Calculated properties

According to HSE06 ΔSCF on r2SCAN+rVV10 geometries, a C atom (bonded to H, 2 C and Zr; one of 5 alike) of intact adsorbed ZrCp(NMe2)3 on fluorinated monoclinic HfO2(-111), with 18.3 F per nm² (coverage 0.76 per nm²) (remark: not checked against measurements; the surface is metastable, as it has a lower form; partly dissociated, with a bond stretched by over 18%; a bond of the surface opens) has a C 1s CLS vs. gaseous ZrCp(NMe2)3 (C bonded to H, 2 C and Zr) of 1.31 eV.

At the r2SCAN ΔSCF on r2SCAN+rVV10 geometries level, a C atom (in C6H17N3Zr; bonded to 2 H and N) of the adsorbed product of the step O-Zr(NMe2)3* + H → O-Zr(NMe2)2(NMeCH2)* + H2 (earlier: Zr(NMe2)4 binds at O-H and loses NMe2 as HNMe2) on α-cristobalite SiO2 (101) with silanol number αOH = 4.9 nm⁻² (single silanols) (coverage 0.61 per nm²) (remark: not checked against measurements; the product may have lower forms; about the mean of a spin-split line) shows a core-electron binding-energy shift, C 1s, relative to C bonded to 3 H and N in Zr(NMe2)4 gas, averaged over 8 such sites of -1.32 eV, an initial-state part of the C 1s shift (relative to C bonded to 3 H and N in gaseous Zr(NMe2)4, a mean over 8 such atoms) of 0.16 eV and a final-state (screening) part of the C 1s shift relative to C bonded to 3 H and N in gaseous Zr(NMe2)4, a mean over 8 such atoms of -1.48 eV.

At the PBEsol ΔSCF on r2SCAN+rVV10 geometries level, a C atom (in a molecule with no bond to the surface; bonded to H and 2 C; one of 5 alike) of intact adsorbed aniline on α-Al2O3 (0001) (hydroxylated, bridging OH: 15.3 nm⁻²) (coverage 0.73 per nm²) (remark: not checked against measurements) shows a C 1s XPS chemical shift vs. C bonded to H and 2 C in gaseous aniline, mean of 5 such atoms of -0.56 eV.